1. Ta4Mo2RuCo in R-3m: DFT (PBE) density of states within about 0.2 eV of the Fermi energy 0.478 states/eV per atom, DOS spin polarization near E_F 45.21 %, highest spin moment of any atom 1.092 μB